Y4GePTe2 (P2/m) by r2SCAN+rVV10 => electrons per atom (filled shells, Y 4d) 2.0, electrons per atom (filled shells, Ge 4s) 1.3, band centre from the Fermi level (filled shells, Ge 4s) -8.39 eV, electrons per atom (filled shells, Ge 4p) 3.3, band centre from the Fermi level (filled shells, Ge 4p) -1.90 eV, electrons per atom (filled shells, P 3p) 4.0
PtGaCrO6 (P4_2nm) by r²SCAN => electrons per atom (filled shells, Pt 5d) 7.4, band centre from the Fermi level (filled shells, Pt 5d) -4.47 eV, electrons per atom (filled shells, Ga 4s) 0.5, band centre from the Fermi level (filled shells, Ga 4s) -6.73 eV, electrons per atom (filled shells, Ga 4p) 0.7, band centre from the Fermi level (filled shells, Ga 4p) -5.04 eV
SrZn2GaAl (Imm2) by r²SCAN => electrons per atom (filled shells, Zn 3d) 10, band centre from the Fermi level (filled shells, Zn 3d) -7.44 eV, electrons per atom (filled shells, Ga 4s) 1.4, band centre from the Fermi level (filled shells, Ga 4s) -6.37 eV, electrons per atom (filled shells, Ga 4p) 3.1, band centre from the Fermi level (filled shells, Ga 4p) -2.39 eV
YScPt2Ga4 (Amm2) by r²SCAN => electrons per atom (filled shells, Y 4d) 2.1, band centre from the Fermi level (filled shells, Y 4d) -2.86 eV, electrons per atom (filled shells, Sc 3d) 1.8, band centre from the Fermi level (filled shells, Sc 3d) -2.02 eV, electrons per atom (filled shells, Pt 5d) 8.9, band centre from the Fermi level (filled shells, Pt 5d) -3.82 eV
RbMoBr3Cl3 (Cm) by r2SCAN+U+rVV10 => electrons per atom (filled shells, Rb 4p) 6.0, band centre from the valence band top (filled shells, Rb 4p) -9.14 eV, electrons per atom (filled shells, Mo 4d) 4.5, electrons per atom (filled shells, Br 4p) 5.3, band centre from the valence band top (filled shells, Br 4p) -1.50 eV, electrons per atom (filled shells, Cl 3p) 5.4
HoPdIn (P-62m) by r²SCAN => electrons per atom (filled shells, Ho 5d) 2.0, band centre from the Fermi level (filled shells, Ho 5d) -2.33 eV, electrons per atom (filled shells, Pd 4d) 9.3, band centre from the Fermi level (filled shells, Pd 4d) -3.38 eV, electrons per atom (filled shells, In 5s) 1.1, band centre from the Fermi level (filled shells, In 5s) -5.86 eV
V4MoSn (P4/mmm) by r²SCAN => electrons per atom (filled shells, Sn 5p) 3.0, band centre from the Fermi level (filled shells, Sn 5p) -4.04 eV
BaPt3Au2 (P6/mmm) by r²SCAN => electrons per atom (filled shells, Ba 5p) 6.0, band centre from the Fermi level (filled shells, Ba 5p) -12.97 eV, electrons per atom (filled shells, Pt 5d) 9.2, band centre from the Fermi level (filled shells, Pt 5d) -2.58 eV, electrons per atom (filled shells, Au 5d) 9.7, band centre from the Fermi level (filled shells, Au 5d) -4.33 eV
Mg4MnSe5 (Cm) by r2SCAN+rVV10 => electrons per atom (filled shells, Mn 3d) 5.3, band centre from the valence band top (filled shells, Mn 3d) -2.13 eV, electrons per atom (filled shells, Se 4p) 5.4, band centre from the valence band top (filled shells, Se 4p) -1.89 eV
KLaGeS4 (P21) by r2SCAN+rVV10 => electrons per atom (filled shells, K 3p) 6.0, band centre from the valence band top (filled shells, K 3p) -12.82 eV, electrons per atom (filled shells, La 5d) 1.7, electrons per atom (filled shells, La 4f) 0.2, band centre from the valence band top (filled shells, La 4f) -1.22 eV, electrons per atom (filled shells, Ge 4s) 1.1
Cu7AgAu4 (C2/m) by r²SCAN => electrons per atom (filled shells, Cu 3d) 9.8, band centre from the Fermi level (filled shells, Cu 3d) -2.66 eV, electrons per atom (filled shells, Ag 4d) 9.9, band centre from the Fermi level (filled shells, Ag 4d) -4.89 eV, electrons per atom (filled shells, Au 5d) 9.8, band centre from the Fermi level (filled shells, Au 5d) -4.76 eV
V2FePd6 (Fmmm) by r²SCAN => electrons per atom (filled shells, V 3d) 3.7, band centre from the Fermi level (filled shells, V 3d) -1.88 eV, electrons per atom (filled shells, Fe 3d) 6.5, band centre from the Fermi level (filled shells, Fe 3d) -3.49 eV, electrons per atom (filled shells, Pd 4d) 9.3, band centre from the Fermi level (filled shells, Pd 4d) -3.17 eV
RbAcNb2O7 (P4/mmm) by r²SCAN => electrons per atom (filled shells, Rb 4p) 6.0, band centre from the valence band top (filled shells, Rb 4p) -9.33 eV, electrons per atom (filled shells, Ac 6d) 1.0, band centre from the valence band top (filled shells, Ac 6d) -2.68 eV, electrons per atom (filled shells, Ac 5f) 0.4, band centre from the valence band top (filled shells, Ac 5f) -2.18 eV
K2GeP2 (Ibam) by r2SCAN+rVV10 => electrons per atom (filled shells, K 3p) 6.0, band centre from the valence band top (filled shells, K 3p) -14.42 eV, electrons per atom (filled shells, Ge 4s) 1.3, band centre from the valence band top (filled shells, Ge 4s) -9.36 eV, electrons per atom (filled shells, Ge 4p) 2.5, electrons per atom (filled shells, P 3p) 4.1
PrNiB4 (I4/mmm) by r²SCAN => electrons per atom (filled shells, Pr 5d) 2.0, band centre from the Fermi level (filled shells, Pr 5d) -3.83 eV, electrons per atom (filled shells, Ni 3d) 8.7, band centre from the Fermi level (filled shells, Ni 3d) -2.57 eV, electrons per atom (filled shells, B 2p) 2.5, band centre from the Fermi level (filled shells, B 2p) -4.57 eV
La5MgIn6 (Immm) by r²SCAN => electrons per atom (filled shells, La 5d) 2.2, band centre from the Fermi level (filled shells, La 5d) -1.81 eV, electrons per atom (filled shells, La 4f) 0.1, band centre from the Fermi level (filled shells, La 4f) -1.00 eV, electrons per atom (filled shells, In 5s) 1.2, band centre from the Fermi level (filled shells, In 5s) -5.40 eV